DFT results

Formula  Case  Method  Remark  Result
bare monoclinic ZrO2(001)  surface O atom (bonded to 2 Zr; 0.2 Å below the surface's top heavy atom; one of 8 alike)  HSE06 ΔSCF on r2SCAN+rVV10 geometries  its lab check passed, but had no case like this; the surface is metastable, as it has a lower form  O 1s binding energy (referenced to the vacuum level, calibrated to one measured line) 534.85 eV; O 1s CLS relative to the substrate component -0.83 eV
bare CoSi2(111), ending in a Si-Co-Si trilayer  O atom (bonded to N, and to Si of the surface) of intact adsorbed Co(CO)3(NO), coverage 0.91 per nm²  PBEsol ΔSCF on r2SCAN+rVV10 geometries  its lab check passed, but had no case like this; at best metastable, as a reacted form is lower  O 1s XPS peak position on a Fermi-referenced binding-energy scale calibrated with one measured line 531.11 eV
α-cristobalite SiO$_2$(101) surface with 4.9 single silanol groups per nm²  O atom (in F4HOW; bonded to H and W; donating an H bond to O) of the adsorbed product of the step O-WF5* + H2O → O-WF4(OH)* + HF (earlier: WF6 binds at O-H and loses F as HF), at a coverage of 0.61/nm²  HSE06 ΔSCF on r2SCAN+rVV10 geometries  its lab check passed, but had no case like this; the product may have lower forms  O 1s core-electron binding energy (CEBE) from the adsorbate-free substrate's vacuum level on a scale anchored to one measured line 538.43 eV; O 1s CLS relative to the substrate component 0.48 eV
HfO$_2$ (amorphous, 6.7 surface OH per nm²)  surface O atom (bonded to H and Hf, and to Ga of the adsorbate; donating an H bond to O; 1.3 Å below the adsorbate-free surface's top heavy atom) beside intact adsorbed GaEt3, at a coverage of 0.84/nm²  HSE06 ΔSCF on r2SCAN+rVV10 geometries  its lab check passed, but had no case like this; one small patch, and a learned potential made the glass  O 1s core-electron binding energy (CEBE) from the adsorbate-free substrate's vacuum level on a scale anchored to one measured line 535.60 eV; O 1s CLS relative to the substrate component 1.25 eV
(0001)-oriented α-Al$_2$O$_3$ with its surface hydroxylated to 15.3 bridging OH per nm²  surface O atom (bonded to H and 2 Al, and to Al of the adsorbate; donating 2 H bonds to O; 0.1 Å above the adsorbate-free surface's top heavy atom) beside intact adsorbed AlMe2(OiPr), at a coverage of 0.73/nm²  r2SCAN ΔSCF on r2SCAN+rVV10 geometries  its lab check passed, but had no case like this  O 1s core-electron binding energy (CEBE) from the adsorbate-free substrate's vacuum level on a scale anchored to one measured line 536.46 eV; O 1s CLS relative to the substrate component 2.22 eV; O 1s core-level shift excluding final-state screening, relative to the same line of the substrate 1.72 eV; ΔBE_final(O 1s) vs. substrate peak 0.50 eV
(110) surface of molybdenum with a 2×1 superstructure of oxygen in threefold hollows at half-monolayer coverage  O atom (bonded to Ru, and to 3 Mo of the surface; one of 3 alike) of intact adsorbed RuO4, at a coverage of 0.89/nm²  r2SCAN ΔSCF on r2SCAN+rVV10 geometries  its lab check passed, but had no case like this; partly dissociated, with a bond stretched by over 18%; at best metastable, as a reacted form is lower; a bond of the surface opens  O 1s XPS peak position on a Fermi-referenced binding-energy scale calibrated with one measured line 530.58 eV
OH- and H-passivated Si(100)-2×1 (one of each per dimer, OH lining one side of the row and H the other)  surface O atom (bonded to H and Si, and to Ga of the adsorbate; donating an H bond to O; level with the adsorbate-free surface's top heavy atom) beside intact adsorbed GaEt3, at a coverage of 0.85/nm²  r2SCAN ΔSCF on r2SCAN+rVV10 geometries  its lab check passed, but had no case like this  O 1s core-electron binding energy (CEBE) from the adsorbate-free substrate's vacuum level on a scale anchored to one measured line 536.93 eV
(111) surface of TiN with a full oxygen overlayer where the next nitrogen layer would lie and hydrogen on every third oxygen atom  surface O atom (bonded to 3 Ti, and to Al of the adsorbate; 0.1 Å above the adsorbate-free surface's top heavy atom) beside intact adsorbed AlMe2Cl, at a coverage of 1.08/nm²  r2SCAN ΔSCF on r2SCAN+rVV10 geometries  its lab check passed, but had no case like this; an idealized termination  O 1s XPS peak position on a Fermi-referenced binding-energy scale calibrated with one measured line 531.01 eV
pristine rhodium (111) substrate  O atom (in C5O5W; bonded to C and W) of the adsorbed product of the step W(CO)5* → W(CO)4* + CO* (earlier: W(CO)6 dissociates at its bond to CO), at a coverage of 1.01/nm²  RPBE ΔSCF on r2SCAN+rVV10 geometries  its lab check passed, but had no case like this; the product may have lower forms  O 1s XPS peak position on a Fermi-referenced binding-energy scale calibrated with one measured line 530.82 eV
TiN(001)/a-Al$_2$O$_3$/TiN(001) stack  O atom (bonded to 4 Al at 1.89 to 2.03 Å; 3.9 Å into the amorphous Al2O3 from the electrode's outer plane) in a stack  r2SCAN ΔSCF  atoms' shifts narrowly missed their lab check; one small model of the interface; the stack has a lower, rebuilt form; the oxide's binding energies are probably too high  Fermi-level-referenced O 1s binding energy (calibrated with one measured line) 532.87 eV
In$_2$O$_3$(111) (bixbyite, hydroxylated, bridging OH: 3.4 nm⁻²)  surface O atom (bonded to 2 In, and to Hf of the adsorbate; 0.3 Å below the adsorbate-free surface's top heavy atom) beside the adsorbed product of the step O-H* + HfCl4 → O-HfCl3* + HCl, at a coverage of 0.56/nm²  HSE06 ΔSCF on r2SCAN+rVV10 geometries  its lab check passed, but had no case like this; the product may have lower forms  O 1s core-electron binding energy (CEBE) from the adsorbate-free substrate's vacuum level on a scale anchored to one measured line 534.71 eV; O 1s CLS relative to the substrate component 0.88 eV
Ir(111), with a quarter layer of O in fcc hollows (2×2)  surface O atom (bonded to Ir, and to C of the adsorbate; 0.8 Å above the adsorbate-free surface's top heavy atom) beside reacted EtCOOH (split into C3H5O (on Ir and O) and OH (on Ir)), coverage 0.98 per nm²  PBEsol ΔSCF on r2SCAN+rVV10 geometries  its lab check passed, but had no case like this; other products may be lower  O 1s XPS peak position on a Fermi-referenced binding-energy scale calibrated with one measured line 531.20 eV